First-principles data

Calculations on the reaction CH3CO* → CH3C* + O* on Co(0001) with rev-vdW-DF2 yield a length of the breaking C-O bond in the transition state of 1.77 Å, a magnitude of the TS imaginary frequency with the slab atoms held fixed of 482 cm-1, a Bader charge on the adsorbate in the transition state (net) of -0.94 e and a zero-point vibrational energy correction to the forward reaction barrier of -0.05 eV. Calculations on an O atom (bonded to 1 In, 1 Ga and 1 Zn; 2.58 Å from the defect) at an O vacancy holding one H (charge -1; as H on metal; the missing O was bonded to 1 Ga and 2 Zn; nearest metals Zn at 1.6 Å, Zn at 1.9 Å, Ga at 2.0 Å, Zn at 2.9 Å and Ga at 3.3 Å) in a-InGaZnO (In:Ga:Zn = 1:1:2) with HSE06 on r2SCAN geometries (remark: such values missed their lab check; a learned potential made the glass; it may ionize in a larger cell; metals trap two of the electrons, and in HSE06 such forms are almost never as stable as charge +1) yield a nuclear quadrupole coupling constant C_Q of ¹⁷O of 5.33 MHz. With r2SCAN with half a core hole, we obtain for an O atom (neighbours Ga at 1.82 Å (which has 4 O), Ga at 1.86 Å (5 O), In at 2.25 Å (6 O)) in a-InGaZnO (In:Ga:Zn = 1:3:2) (defect-free, quenched sample 1, 1 eV broadening, energy scale calibrated to ZnO's measured peak) (remark: such values missed their lab check; a learned potential made the glass) an E_onset (O K-edge, σ = 0.25 Mb) of 532.44 eV, an intensity-weighted mean energy of the O K-edge absorption (528–548 eV) of 538.83 eV, an energy position of peak 1 of 4 in the O K-edge X-ray absorption near-edge structure of 535.8 eV, an E_peak (O K-edge XAS, 2nd of 4 peaks) of 537.8 eV, an energy of the 3rd of 4 peaks in the O K-edge XAS spectrum of 540.5 eV and an O K-edge XAS peak position (4th of 4 peaks) of 544.7 eV. Calculations on Mn-doped Cu(110) (one substitutional dopant, site 2.5 Å below the surface) with rev-vdW-DF2 yield a Mn z-coordinate relative to the top atoms of the clean slab (positive towards vacuum) of -2.43 Å, a shift of Mn from its lattice site of 0.04 Å, a distance from the manganese atom to its nearest copper neighbor of 2.47 Å, a Mn Bader charge of 0.55 e, a change in the slab's magnetic moment of 4.0 μB and a maximal displacement magnitude among host atoms of 0.04 Å. With rev-vdW-DF2, we obtain for W(CO)4 on Si-terminated tetragonal WSi2(112) a net adsorbate charge (Bader partitioning of the electron density) of -1.81 e, a work function change upon adsorption at one adsorbate per 1.24 nm² of 0.30 eV and a highest unscaled harmonic adsorbate frequency ω_max of 1996 cm-1. With r2SCAN+rVV10, we obtain for the reaction CoCp(CO)2 → C7H4CoO2* + H* (by C-H scission; CoCp(CO)2 = dicarbonyl(cyclopentadienyl)cobalt) on clean Ru(0001) surface (1.01 nm² cell) a QTAIM charge of the reacting Ru atom at the transition state of 0.07 e, a QTAIM charge of the reacting C atom at the transition state of -0.23 e and a QTAIM charge of the reacting H atom at the transition state of 0.00 e. Calculations on the polar Pca2₁ phase of HfO2 with 12.5 cat.% Gd and compensating vacancies on 3.12% of O sites ((001) film at 0% biaxial strain, one quasi-random Hf28Gd4O62 cell, single domain, axis 1 the long one and 3 along the polarization as counted from fluorite) with DFT-LDA (remark: not checked against measurements) yield a piezoelectric tensor element e33 of -0.94 C/m², a piezoelectric tensor element e31 of -0.05 C/m², a piezoelectric tensor element e32 of -1.00 C/m², a piezoelectric tensor element e15 of 0.29 C/m² and a piezoelectric tensor element e24 of 0.74 C/m². Calculations on the Zn(C2H5)(acac)/Rh(111) adsorption system (acac: acetylacetonate) with RPBE//rev-vdW-DF2 (remark: the same calculation in rev-vdW-DF2 missed its lab check) yield an adsorption energy, with more negative values meaning stronger binding of 0.16 eV and a formation energy ΔEf with respect to solid zinc and gaseous CH4, H2O and H2 of 7.95 eV.